DFT results

Compound  System  Functional  Remark  ΔE$_{rxn}$ (electronic) [eV]  Reaction free energy ΔG(T = 200 °C, p$_{i}$ = 1 bar for each gas) [eV]  Reaction free energy ΔG(T = 300 °C, p$_{i}$ = 1 bar for each gas) [eV]  Reaction free energy ΔG(T = 400 °C, p$_{i}$ = 1 bar for each gas) [eV]
reaction MoF$_{6}$(g) + 3/2 N$_{2}$H$_{4}$(g) → Mo(s) + 3/2 N$_{2}$(g) + 6 HF(g)  -  RPBE//rev-vdW-DF2  this method missed its lab check, putting depositions too far uphill  0.53  -3.17  -3.87  -4.57
the reaction Ru(cymene)(tmm)(g) + 14 NH3(g) → Ru(s) + 14 HCN(g) + 24 H2(g)  cymene: p-cymene, tmm: trimethylenemethane  RPBE//rev-vdW-DF2  this method missed its lab check, putting depositions too far uphill  28.42  8.16  5.09  1.96
reaction IrCp(CO)2(g) + 5 (CH3)2NNH2(g) → Ir(s) + 5 CH3NCH2(g) + 5 HCN(g) + 2 CO(g) + 15/2 H2(g)  -  rev-vdW-DF2  this method missed its lab check, putting depositions too far uphill  9.80  -1.96  -3.92  -5.90
reaction Rh(cod)Cp(g) + 13 O2(g) → Rh(s) + 13 CO2(g) + 17/2 H2(g)  cod: 1,5-cyclooctadiene  r²SCAN+rVV10//rev-vdW-DF2  this method missed its lab check, putting depositions too far uphill  -49.98  -55.36  -56.24  -57.14
the reaction W((CH3)3CN)2(N(CH3)2)2(g) + Si2H6(g) → WSi2(s) + 2 CH3C(CH2)CH3(g) + 2 CH3NCH2(g) + 2 H2(g) + 2 NH3(g)  -  rev-vdW-DF2  this method missed its lab check, putting depositions too far uphill  1.23  -3.06  -3.89  -4.73
reaction Ni(iPr-dad)2(g) + 2 SiH3CH3(g) → NiSi2(s) + iPr-dad(g) + 5/3 CH3CHCH2(g) + CH2CCH2(g) + 2 HCN(g) + 6 H2(g)  iPr-dad: 1,4-diisopropyl-1,4-diazabutadiene  RPBE//rev-vdW-DF2  this method missed its lab check, putting depositions too far uphill  4.80  -2.29  -3.54  -4.80
reaction MoH2Cp2(g) + Si2Cl6(g) + 3 H2(g) → MoSi2(s) + 2 CpH(g) + 6 HCl(g)  -  rev-vdW-DF2  this method missed its lab check, putting depositions too far uphill  3.14  0.94  0.47  0.01